crystal; symmetry; case; method; remark; result
single interstitial Zn atom in a-Ta2N; -; relaxed from the largest voids, mean over sites; r²SCAN; "not checked against measurements; a learned potential made the glass; the glass settled further at some sites"; solution energy (against bulk Zn) 0.20 eV
trinickel silicide (Ni3Si); Pm-3m; substitutional Bi impurity at the Ni site; optB86b-vdW on r²SCAN geometries; not checked against measurements; solution energy (against bulk Bi and bulk Ni) 3.92 eV